According to DFT-r2SCAN, δ-HfN has a Fermi velocity (RMS average) of 11.34 10⁵ m/s, a plasma frequency along the a axis of 9.34 eV, an intraband plasma frequency for b-axis polarisation of 9.34 eV and a plasma frequency ω_p along c of 9.34 eV.

According to AMSET without the carriers' screening of phonons (r2SCAN's bands fitted to HSE06's, with spin-orbit coupling), NaBiTeSe (R3m) (temperature: 300, bands: hse06, carriers: holes, doping: 19) has a Seebeck coefficient calculated with AMSET at 300 K and a hole concentration of 10¹⁹ cm⁻³ of 438 μV K⁻¹, a maximum p-type power factor at 300 K from AMSET of 12.8 μW/(cm K²), a maximum p-type power factor along the best axis at 300 K from AMSET of 15.9 μW/(cm K²), an AMSET p-type PF_best/PF_worst at 300 K and the optimal doping for the best axis of 2.4 and a ZT_max (p-type, T = 300 K, κ_ph assumed) of 0.27.

According to DFT-HSE06, Ca2AsF3 (P2221, #17) has a calculated energy gap of 1.18 eV.

According to HSEsol, Zr2FeNiSb2 (I-42d, #122) has a ΔH_f of -0.67 eV per atom.

According to DFT-r2SCAN, the chalcopyrite BeGeN2 (111) surface (remark: may be polar) has a surface energy σ of 2.88 J m⁻².

According to r2SCAN+D4, the omega-Zr (11-22) surface has an E_vac − E_F of 3.66 eV. When Zr (P63/mmc) is measured, the work function is 4.21 eV (polycrystal, thermionic).

According to rev-vdW-DF2, Ca2SbI (R3m, #160) has a ΔH_f of -1.25 eV per atom.

At the r2SCAN+rVV10 level, InGa2Se4 (Cc, #9) shows a volume of 26.8 A^3/atom.

At the DFT-r2SCAN level, Mn3Fe4Co8Ga (Pm-3m, #221) shows a volume of 11.5 A^3/atom.

According to HSE06, on the structure from r2SCAN+U, of the electrons alone, at long wavelengths, MoO(OH) (Pmn21) has a Δn of 0.139 and a refractive index of 2.244.

At the DFT-r2SCAN level, AgMnSe2 (R3m, #160) shows a calculated energy gap of 0.00 eV.

According to DFT-r2SCAN, Zn3BeTe4 (P-43m) has a shear modulus of 28 GPa and a Young's modulus (Y) of 72 GPa.

According to r2SCAN+U, YCrTeO6 (P-31c) has a MFP above which phonons contribute half of κ_L at 300 K from the Boltzmann transport equation with r²SCAN+U of 51.7 nm and a relative weight of four-phonon processes in the scattering of heat-conducting phonons at 300 K (r2SCAN+U Boltzmann transport) of 2.5 %.

At the DFT-r2SCAN level, Zr2AlC MAX phase (P63/mmc, #194) shows an intrinsic (phonon-limited) resistivity along the easy transport direction at 300 K of 17.35 micro-ohm cm.

At the DFT-r2SCAN level, Mg3Zr12N16 (Im-3m, #229) shows a lowest optical phonon frequency at Γ of 102 cm⁻¹ and a maximum zone-center phonon frequency without the nonanalytic correction of 571 cm⁻¹.

At the r2SCAN with the coupling to phonons level, Y2Mg2Ru (I4/mmm, #139) shows a linear specific heat coefficient at the r2SCAN level of 6.61 mJ/(mol K²).